DFT results

1. monoclinic Sr₂CrTiO₆ (#12): r2SCAN+U nearest neighbours (Cr–O) 1.89 Å, nearest neighbours (Ti–O) 1.94 Å, nearest neighbours (Sr–O) 2.69 Å
2. trigonal La₂AgAuGe₂ (#156): r2SCAN meta-GGA nearest neighbours (Ag–Ge) 2.63 Å, nearest neighbours (Au–Ge) 2.63 Å, nearest neighbours (La–Ge) 3.17 Å
3. Hg(BF4)Cl (C2/m): r2SCAN+rVV10 nearest neighbours (B–F) 1.39 Å, nearest neighbours (Hg–F) 2.23 Å, nearest neighbours (Hg–Cl) 2.37 Å
4. hexagonal Hf₃NiCu₂Zn₃ (#189): r2SCAN meta-GGA nearest neighbours (Ni–Zn) 2.47 Å, nearest neighbours (Cu–Zn) 2.55 Å, nearest neighbours (Hf–Ni) 2.70 Å
5. rhombohedral TmHIBr (#160): r2SCAN+rVV10 nearest neighbours (Tm–H) 2.21 Å, nearest neighbours (Tm–Br) 2.89 Å, nearest neighbours (H–I) 3.04 Å
6. Fr2K2OI2 (I4/mmm): r2SCAN+rVV10 nearest neighbours (K–O) 2.74 Å, nearest neighbours (Fr–O) 2.82 Å, nearest neighbours (K–I) 3.64 Å
7. hexagonal Y₅Te₃ (#193): r2SCAN+rVV10 nearest neighbours (Y–Te) 3.05 Å, nearest neighbours (Y–Y) 3.06 Å
8. ScRh6Al5 (Cmmm): r2SCAN meta-GGA nearest neighbours (Rh–Al) 2.57 Å, nearest neighbours (Sc–Rh) 2.65 Å